DFT results

Formula; Space group; Case; Theory; Result
magnesium polonide(112̄0) slab; P6₃mc, no. 186; -; r2SCAN; E_surf 0.3 J/m²
Cu2IrO4; P2/m; -; r2SCAN+rVV10; "density 8.46 g/cm^3; energy relative to competing phases 53 meV atom⁻¹; cohesive energy 4.72 eV atom⁻¹; density of states at the Fermi energy 0.22 per eV per atom"
MoV₂O₄; Cc, no. 9; -; r2SCAN+U; ΔE_f -2.1 eV atom⁻¹
TiMnCu₂O₆; Ibca, no. 73; -; r2SCAN+U; "density 5.33 g/cm^3; energy relative to competing phases 53 meV atom⁻¹"
Th₂ScPN₂S; R3m, no. 160; -; r2SCAN; "elastic shear modulus 62 GPa; tensile modulus 158 GPa"
Ba(VO)₂(PO₄)₂·4H₂O; P1̄, no. 2; -; r2SCAN+U; ΔE_f -2.0 eV atom⁻¹
VBi₂Te₅; Pm, no. 6; -; r2SCAN+rVV10; ΔE_f -0.3 eV atom⁻¹
ZnMn₃NbHf; P6₃mc, no. 186; -; r2SCAN; "elastic shear modulus 84 GPa; tensile modulus 200 GPa"
antimony arsenide; P2/m, no. 10; -; r2SCAN+rVV10; density of states at the Fermi energy 0.118 per eV per atom
NiCr3O6; C2/m; -; r2SCAN+U; "maximum on-site magnetic moment 2.29 Bohr magnetons; net magnetization 1.12 T; magnitude of the spin polarisation of the Fermi-level density of states 100 %; energetic preference for ferromagnetism over the lowest-lying alternative ordering 8 meV per magnetic atom"
Fe₂Ta₃Si; C2, no. 5; -; r2SCAN; "density 13.11 g/cm^3; energy relative to competing phases 31 meV atom⁻¹; cohesive energy 6.64 eV atom⁻¹; density of states at the Fermi energy 0.59 per eV per atom"
Ga₂S₅; P2₁, no. 4; treated as non-magnetic; r2SCAN+rVV10; calculated energy gap 2.3 eV